{"compound": "CuSbTeSe", "space_group": "Pnma, orthorhombic", "system": "temperature: 600, bands: hse06, carriers: holes, doping: 19", "method": "AMSET without the carriers' screening of phonons (r2SCAN's bands fitted to HSE06's, with spin-orbit coupling)", "AMSET thermopower at 600 K for 10¹⁹ cm⁻³ hole doping [uV/K]": 422, "AMSET power factor S²σ at optimal hole doping at 600 K [μW/(cm K²)]": 13.2, "p-type PF_max (AMSET, best axis, 600 K) [μW/(cm K²)]": 20.7, "AMSET p-type PF_best/PF_worst at 600 K and the optimal doping for the best axis": 3.2, "dimensionless figure of merit at 600 K, optimized over hole concentration, for an assumed phonon thermal conductivity": 0.56}
{"compound": "stannite Cu2CdSiTe4", "system": "temperature: 600, bands: hse06, carriers: holes, doping: 19", "method": "AMSET without the carriers' screening of phonons (r2SCAN's bands fitted to HSE06's, with spin-orbit coupling)", "AMSET thermopower at 600 K for 10¹⁹ cm⁻³ hole doping [uV/K]": 356, "AMSET power factor S²σ at optimal hole doping at 600 K [μW/(cm K²)]": 25.5, "p-type PF_max (AMSET, best axis, 600 K) [μW/(cm K²)]": 25.9, "AMSET p-type PF_best/PF_worst at 600 K and the optimal doping for the best axis": 1.0, "dimensionless figure of merit at 600 K, optimized over hole concentration, for an assumed phonon thermal conductivity": 0.88}
{"compound": "CuP2 (copper diphosphide)", "space_group": "P21/c, monoclinic", "system": "temperature: 600, bands: hse06, carriers: holes, doping: 19", "method": "AMSET without the carriers' screening of phonons (r2SCAN's bands fitted to HSE06's, with spin-orbit coupling)", "AMSET thermopower at 600 K for 10¹⁹ cm⁻³ hole doping [uV/K]": 471, "AMSET power factor S²σ at optimal hole doping at 600 K [μW/(cm K²)]": 129.7, "p-type PF_max (AMSET, best axis, 600 K) [μW/(cm K²)]": 161.6, "AMSET p-type PF_best/PF_worst at 600 K and the optimal doping for the best axis": 1.9, "dimensionless figure of merit at 600 K, optimized over hole concentration, for an assumed phonon thermal conductivity": 3.17}
{"compound": "Cd2NiO4", "space_group": "C2/m, monoclinic", "system": "temperature: 600, bands: hse06, carriers: holes, doping: 19", "method": "AMSET without the carriers' screening of phonons (r2SCAN's bands fitted to HSE06's, with spin-orbit coupling)", "AMSET thermopower at 600 K for 10¹⁹ cm⁻³ hole doping [uV/K]": 515, "AMSET power factor S²σ at optimal hole doping at 600 K [μW/(cm K²)]": 2.1, "p-type PF_max (AMSET, best axis, 600 K) [μW/(cm K²)]": 5.3, "AMSET p-type PF_best/PF_worst at 600 K and the optimal doping for the best axis": 29.6, "dimensionless figure of merit at 600 K, optimized over hole concentration, for an assumed phonon thermal conductivity": 0.12}
{"compound": "Rb2In6As4Se", "space_group": "Fmm2, orthorhombic", "system": "temperature: 600, bands: hse06, carriers: holes, doping: 19", "method": "AMSET without the carriers' screening of phonons (r2SCAN's bands fitted to HSE06's, with spin-orbit coupling)", "AMSET thermopower at 600 K for 10¹⁹ cm⁻³ hole doping [uV/K]": 428, "AMSET power factor S²σ at optimal hole doping at 600 K [μW/(cm K²)]": 4.6, "p-type PF_max (AMSET, best axis, 600 K) [μW/(cm K²)]": 5.9, "AMSET p-type PF_best/PF_worst at 600 K and the optimal doping for the best axis": 1.5, "dimensionless figure of merit at 600 K, optimized over hole concentration, for an assumed phonon thermal conductivity": 0.25}
{"compound": "ordered SnTe0.2S0.8", "space_group": "Cmc21, orthorhombic", "method": "AMSET without the carriers' screening of phonons (r2SCAN's bands fitted to HSE06's, with spin-orbit coupling)", "AMSET thermopower at 600 K for 10¹⁹ cm⁻³ hole doping [uV/K]": 261, "inverse hole lifetime due to polar phonons in the impurity-free crystal at 600 K [per ps]": 97.7}
{"compound": "Cd2AuGaTe4", "space_group": "I-42m, tetragonal", "system": "temperature: 600, bands: hse06, carriers: holes, doping: 19", "method": "AMSET without the carriers' screening of phonons (r2SCAN's bands fitted to HSE06's, with spin-orbit coupling)", "AMSET thermopower at 600 K for 10¹⁹ cm⁻³ hole doping [uV/K]": 349, "AMSET power factor S²σ at optimal hole doping at 600 K [μW/(cm K²)]": 14.8, "p-type PF_max (AMSET, best axis, 600 K) [μW/(cm K²)]": 14.9, "AMSET p-type PF_best/PF_worst at 600 K and the optimal doping for the best axis": 1.0, "dimensionless figure of merit at 600 K, optimized over hole concentration, for an assumed phonon thermal conductivity": 0.56}
{"compound": "NaCu2AsSe4", "space_group": "I-42m, tetragonal", "system": "temperature: 600, bands: hse06, carriers: holes, doping: 19", "method": "AMSET without the carriers' screening of phonons (r2SCAN's bands fitted to HSE06's, with spin-orbit coupling)", "AMSET thermopower at 600 K for 10¹⁹ cm⁻³ hole doping [uV/K]": 458, "AMSET power factor S²σ at optimal hole doping at 600 K [μW/(cm K²)]": 18.0, "p-type PF_max (AMSET, best axis, 600 K) [μW/(cm K²)]": 18.3, "AMSET p-type PF_best/PF_worst at 600 K and the optimal doping for the best axis": 1.0, "dimensionless figure of merit at 600 K, optimized over hole concentration, for an assumed phonon thermal conductivity": 0.76}
{"compound": "chalcopyrite AIS", "system": "temperature: 600, bands: hse06, carriers: holes, doping: 19", "method": "AMSET without the carriers' screening of phonons (r2SCAN's bands fitted to HSE06's, with spin-orbit coupling)", "AMSET thermopower at 600 K for 10¹⁹ cm⁻³ hole doping [uV/K]": 435, "AMSET power factor S²σ at optimal hole doping at 600 K [μW/(cm K²)]": 11.5, "p-type PF_max (AMSET, best axis, 600 K) [μW/(cm K²)]": 11.8, "AMSET p-type PF_best/PF_worst at 600 K and the optimal doping for the best axis": 1.0, "dimensionless figure of merit at 600 K, optimized over hole concentration, for an assumed phonon thermal conductivity": 0.44}
{"compound": "Ru2ZnIn4Sn", "space_group": "P42/m, tetragonal", "system": "temperature: 600, bands: hse06, carriers: holes, doping: 19", "method": "AMSET without the carriers' screening of phonons (r2SCAN's bands fitted to HSE06's, with spin-orbit coupling)", "AMSET thermopower at 600 K for 10¹⁹ cm⁻³ hole doping [uV/K]": 386, "AMSET power factor S²σ at optimal hole doping at 600 K [μW/(cm K²)]": 37.8, "p-type PF_max (AMSET, best axis, 600 K) [μW/(cm K²)]": 49.2, "AMSET p-type PF_best/PF_worst at 600 K and the optimal doping for the best axis": 1.5, "dimensionless figure of merit at 600 K, optimized over hole concentration, for an assumed phonon thermal conductivity": 1.26}
{"compound": "ordered Mg0.375Cd0.625Se2", "space_group": "R-3, rhombohedral", "system": "temperature: 600, bands: hse06, carriers: holes, doping: 19", "method": "AMSET without the carriers' screening of phonons (r2SCAN's bands fitted to HSE06's, with spin-orbit coupling)", "AMSET thermopower at 600 K for 10¹⁹ cm⁻³ hole doping [uV/K]": 465, "AMSET power factor S²σ at optimal hole doping at 600 K [μW/(cm K²)]": 17.5, "p-type PF_max (AMSET, best axis, 600 K) [μW/(cm K²)]": 17.6, "AMSET p-type PF_best/PF_worst at 600 K and the optimal doping for the best axis": 1.0, "dimensionless figure of merit at 600 K, optimized over hole concentration, for an assumed phonon thermal conductivity": 0.71}
{"compound": "AgCu2PSe4", "space_group": "I-42m, tetragonal", "system": "temperature: 600, bands: hse06, carriers: holes, doping: 19", "method": "AMSET without the carriers' screening of phonons (r2SCAN's bands fitted to HSE06's, with spin-orbit coupling)", "AMSET thermopower at 600 K for 10¹⁹ cm⁻³ hole doping [uV/K]": 414, "AMSET power factor S²σ at optimal hole doping at 600 K [μW/(cm K²)]": 34.1, "p-type PF_max (AMSET, best axis, 600 K) [μW/(cm K²)]": 35.2, "AMSET p-type PF_best/PF_worst at 600 K and the optimal doping for the best axis": 1.1, "dimensionless figure of merit at 600 K, optimized over hole concentration, for an assumed phonon thermal conductivity": 0.95}